First-principles data

Formula & Space group & Case & Functional & Remark & Result \\
\hline
alpha-quartz SiO2 & P3221 & B on Si's site next to a vacancy of O, in its lowest form at each charge & HSE06 hybrid DFT & the pair may not be bound; the supercell may bias an open shell's anisotropy; not checked against measurements & Fermi level above E$_{V}$ at which the stable charge state changes between 0 and -1, for a hydrostatic volume change of -1.5% 5.290 eV; Fermi level above E$_{V}$ at which the stable charge state changes between 0 and -1, for a hydrostatic volume change of +1.5% 5.384 eV; CTL (0/-1) referenced to the valence band edge, -2% in-plane biaxial strain on (001) 5.273 eV; CTL (0/-1) referenced to the valence band edge, +2% in-plane biaxial strain on (001) 5.430 eV; thermodynamic transition level (0/-1) relative to the valence band maximum, uniaxial stress along [100] giving -1% strain, energetically preferred orientation 5.301 eV; thermodynamic transition level (0/-1) relative to the valence band maximum, uniaxial stress along [100] giving +1% strain, energetically preferred orientation 5.337 eV \\
reaction Ir(EtCp)(chd)(g) + 3/16 chd(g) → Ir(s) + cyclo[C(CHCH3)CHCHCHCH](g) + C6H6(g) + 9/8 CH4(g) & - & chd: 1,3-cyclohexadiene & rev-vdW-DF2 & this method missed its lab check, putting depositions too far uphill & ΔE$_{elec}$ of reaction -0.78 eV; reaction free energy at 200 °C with each gas at 1 bar -2.45 eV; reaction free energy at 300 °C with each gas at 1 bar -2.76 eV; reaction free energy at 400 °C with each gas at 1 bar -3.08 eV \\
low-density a-InGaZnO$_{4}$ model with ρ = 4.75 g·cm⁻³ & - & Ga atom (neighbours O at 1.81, 1.89 and 1.97 Å; H at 1.53 Å; nearest metal In at 3.09 Å; 1.53 Å from the defect) at interstitial H (charge -1; as H on metal; nearest metals Ga at 1.5 Å, Ga at 3.2 Å and In at 4.0 Å) & LAK ΔSCF on r2SCAN geometries & not checked against measurements; a learned potential made the glass; usually not the lowest form at this charge; without the cell's charged background, about 0.2 eV higher per unit of positive charge & Ga 2p core-level shift (CLS) from the mean Ga binding energy in the pristine film -0.06 eV \\
one Ar atom on free-standing graphene with a 21.8° tilt boundary of pentagons and heptagons & - & - & r2SCAN+rVV10 & r2SCAN+rVV10 missed its lab check on the few such cases measured & ΔE$_{ads}$ in the physisorption well (negative when bound) -0.105 eV \\